monoclinic hafnium dioxide in P21/c, No. 14, Mn dopant on a Hf site, charge +2, spin 5/2, about C1 symmetry, nucleus: O with 3 Hf at 2.14 to 2.20 Å, 2.92 Å from the atom with the most spin by HSE06 hybrid DFT -> site-projected net spin of p character (PAW sphere) 0.636 electrons
sinoite (disilicon dinitride oxide), P dopant on a Si site, charge 0, spin 1/2, about C1 symmetry, nucleus: O with 2 Si at 1.61 Å, 3.82 Å from the atom with the most spin by HSE06 hybrid DFT (remark: this charge is never the stable one) -> site-projected net spin of p character (PAW sphere) 0.002 electrons
bixbyite In2O3 in Ia-3, Ge on In's site next to N on O's site, charge +1, spin 1/2, on the In site with 6 O at a mean 2.18 Å, about C1 symmetry, nucleus: O with 1 Ge at 1.98 Å and 3 In at 2.26 to 2.29 Å, 2.64 Å from the atom with the most spin by HSE06 hybrid DFT (remark: this charge is never the stable one) -> site-projected net spin of p character (PAW sphere) 0.061 electrons
alpha-quartz silicon dioxide in P3221, No. 154, P dopant on a Si site paired with a C dopant on a Si site, charge 0, spin 1/2, about C1 symmetry, nucleus: O with 2 Si at 1.60 Å, 2.89 Å from the atom with the most spin by HSE06 hybrid DFT (remark: this charge is never the stable one) -> site-projected net spin of p character (PAW sphere) 0.010 electrons
ZnO (zinc(II) oxide), Mn dopant on a Zn site, charge +2, spin 3/2, about Cs symmetry, nucleus: O with 1 Mn at 1.82 Å and 3 Zn at 2.04 to 2.12 Å, 1.82 Å from the atom with the most spin, mean of 2 alike by HSE06 hybrid DFT -> site-projected net spin of p character (PAW sphere) 0.035 electrons
GaN (gallium(III) nitride), Ga on the N site, charge +2, spin 1, about C3v symmetry, nucleus: N with 4 Ga at 1.92 to 1.96 Å, 3.3 Å from the atom with the most spin, mean of 3 alike by HSE06 hybrid DFT -> site-projected net spin of p character (PAW sphere) 0.023 electrons
beta-Si3N4 in P63/m, Al on Si's site, charge 0, spin 1/2, about Cs symmetry, nucleus: N with 2 Si at 1.77 Å and 1 Al at 1.91 Å, with the most spin by HSE06 hybrid DFT -> site-projected net spin of p character (PAW sphere) 0.461 electrons
AlN (aluminium nitride), nitrogen–aluminum divacancy, charge +3, spin 3/2, about Cs symmetry, nucleus: N with 3 Al at 1.88 to 1.90 Å, with the most spin, mean of 3 alike by HSE06 hybrid DFT (remark: a state with opposed spins is lower; the ground state is unsure) -> site-projected net spin of p character (PAW sphere) 0.523 electrons
α-aluminium oxide, N dopant on an O site paired with a N dopant on an O site, charge +2, spin 1, about C1 symmetry, nucleus: N with 1 N at 1.28 Å and 3 Al at 1.94 to 2.25 Å, part of the defect and with the most spin by HSE06 hybrid DFT -> site-projected net spin of p character (PAW sphere) 0.536 electrons
β-gallia in C2/m, No. 12, O vacancy paired with a N dopant on an O site, charge 0, spin 1/2, on the O site with 3 Ga at a mean 1.91 Å and the O site with 4 Ga at a mean 2.01 Å, about Cs symmetry, nucleus: O with 3 Ga at 1.84 to 1.95 Å, 3.25 Å from the atom with the most spin, mean of 2 alike by HSE06 hybrid DFT (remark: this charge is never the stable one) -> site-projected net spin of p character (PAW sphere) 0.008 electrons
alpha-quartz germanium oxide in P3121, No. 152, oxygen divacancy, charge -1, spin 1/2, about C2 symmetry, nucleus: O with 2 Ge at 1.73 to 1.75 Å, 3.57 Å from the atom with the most spin, mean of 2 alike by HSE06 hybrid DFT -> site-projected net spin of p character (PAW sphere) 0.001 electrons
monoclinic zirconium oxide in P21/c, No. 14, Cl dopant on an O site, charge +2, spin 1/2, on the O site with 3 Zr at a mean 2.09 Å, about C1 symmetry, nucleus: O with 3 Zr at 2.06 to 2.15 Å, 2.66 Å from the atom with the most spin by HSE06 hybrid DFT (remark: this charge is never the stable one) -> site-projected net spin of p character (PAW sphere) 0.027 electrons